At the r²SCAN+rVV10 level, isolated Hf atom on a suspended pristine 1H-MoS2 monolayer (remark: not checked against measurements; assumes that the spin changes freely; a lower state that displaces an atom of the sheet isn't counted) shows an Eb for penetration through the sheet, from the most stable site of 2.62 eV.
According to RPBE ΔSCF on r²SCAN+rVV10 geometries, an O atom (bonded to C) of intact adsorbed CO on bare (100) face of TiN (0.86 nm⁻² coverage) (remark: its lab check passed, but had no case like this) has an EB(O 1s) (EF = 0, calibrated to one experimental line) of 532.98 eV.
At the LAK on r²SCAN geometries level, an In atom (with a share of the trapped electrons; neighbours O at 2.23, 2.34, 2.36 and 2.60 Å; nearest metal In at 3.09 Å; 1.5 Å from the defect) at an O vacancy holding one H (charge -1; as H on metal; the missing O was bonded to 3 In; nearest metals In at 1.5 Å, In at 2.2 Å, Ga at 2.5 Å, In at 2.7 Å and In at 3.5 Å) in amorphous In-Ga-Zn oxide (In:Ga:Zn = 3:1:2) (remark: such values missed their lab check, which had only other elements; a learned potential made the glass; it may ionize in a larger cell; metals trap two of the electrons, and in HSE06 such forms are almost never as stable as charge +1; includes a lasting rearrangement of the glass) shows a quadrupole coupling constant C_Q of ¹¹⁵In of -304 MHz and an electric-field-gradient (EFG) asymmetry η of 0.56.
At the transition-state theory on optB88-vdW//r²SCAN+rVV10 level, bis(ethylcyclopentadienyl)ruthenium adsorbed on a full inhibitor layer of (tert-butyl)(dimethylamino)dimethylsilane (bound by SiMe2(tBu)(NMe2) + H* → SiC6H15* + C2H7N; 0.7 per nm²) on SiOCH model surface of methylated a-SiO2 (2.8 Si-CH3/nm², 1.4 OH/nm²) (simulation cell cross-section 1.45 nm²) (remark: not checked against measurements; one patch of a glass that a learned potential made; the slab may have a lower form; with estimated vibrations) shows an Arrhenius desorption activation energy of the intact molecule at 250 °C of 0.98 eV, a log10 k_des (k_des in s⁻¹) for desorption of the intact molecule at 150 °C of 6.6, a log10 k_des (k_des in s⁻¹) for desorption of the intact molecule at 250 °C of 8.8 and a log10 k_des (k_des in s⁻¹) for desorption of the intact molecule at 350 °C of 10.3.
At the ωB97M-V//ωB97X-D3(BJ) level, the gas-phase insertion SiCl4 + SiCl2 → Si2Cl6 shows a transmission coefficient κ (Eckart tunneling, highest TS, 100 °C) of 1, a transmission coefficient κ (Eckart tunneling, highest TS, 200 °C) of 1, a transmission coefficient κ (Eckart tunneling, highest TS, 300 °C) of 1 and a transmission coefficient κ (Eckart tunneling, highest TS, 400 °C) of 1.
According to DFT-LDA, Sc-doped wurtzite GaN with Sc on 8.33% of cation sites ((0001) layer biaxially strained by -2%, one quasi-random Ga44Sc4N48 structure, one polar domain) (remark: the same calculation in r2SCAN+rVV10 missed its lab check) has a piezoelectric strain coefficient d33,f of a clamped thin film, normal to the film plane of 1.69 pm/V.
At the r²SCAN+rVV10 level, acetylacetone (enol) adsorbed on Si(100)-(2×1), with one NH2 and one H on each dimer, and every NH2 on the same side of the row (0.85 intact molecules per nm²) (remark: at best metastable, as a reacted form is lower in r2SCAN+rVV10) shows a smallest H-acceptor separation among surface-donated N-H···O hydrogen bonds of 2.22 Å.
At the r2SCAN meta-GGA level, Ru (Fm-3m) (in tension along [111], other stresses relaxed) (remark: not checked against measurements; approximate; only a few wavevectors were tested) shows a Cauchy stress at the first lattice instability (soft-phonon type) of 18.0 GPa and an engineering strain at which the crystal first becomes unstable in tension of 3.3 %.
According to DD-RSH-CAM, a Ti atom occupying a Ge lattice site in rutile germania (P4_2/mnm) (remark: this method missed its lab check on levels) has a luminescence band width at 300 K for capture of a hole by the defect with charge -1 of 0.72 eV.
At the r²SCAN + dilute-defect thermodynamics level, Si vacancy in Ni3Si (Pm-3m) (remark: not checked against measurements; it's magnetic in only some functionals) shows an effective defect formation energy in the stoichiometric compound at low temperature of 2.10 eV.
According to rev-vdW-DF2, the reaction SiH2Cl2* → SiH2Cl* + Cl* on Co/Si-terminated CoSi(100) (remark: not checked against measurements) has a reaction energy with each species adsorbed separately of -0.20 eV.
At the r2SCAN meta-GGA level, Cu on Hf's site in HfZrO4 (Pc) (net spin 3 μB at charge +2 and 4 μB at charge +1, in a metastable form at charge +2) (remark: the same atoms are lower as another defect; may be a broken-symmetry spin state; one charge is never the lowest (negative U); the spin is unsure; one charge would lose its carrier to a band) shows a generalised configuration coordinate offset ΔQ between the +2 and +1 charge states of 1.87 amu^½ Å and a largest single-atom relaxation between charge states +2 and +1 of 0.08 Å.